Computed values

- monoclinic MgPbSn2Te4 [No. 10], neutral missing tellurium atom (v(Te)) (next to 1 Mg, 2 Pb and 3 Sn), supercell size: 32 atoms, reference: pure elements: r²SCAN+rVV10 (remark: doubtful: it includes the strain energy of another functional's geometry) defect formation energy 2.4 eV
- monoclinic Mo3WReS9Te [No. 8]: r²SCAN+D3(BJ) volume 19 Å³ per atom